DFT results

[r2SCAN] ZrSi₆C₃Ge₄ in Cm, no. 8 (remark: doubtful: it includes the strain energy of another functional's geometry): enthalpy of formation = 0.1 eV atom⁻¹
[rev-vdW-DF2] gamma-indium(II) selenide, +2% uniaxial strain along [1-100] (remark: doubtful: the gap is so narrow that the bands may be crossed or inverted): calculated minimum direct band gap = 0.076 eV [experiment: unstrained InSe (rhombohedral, R3m): smallest direct gap 1.35 eV]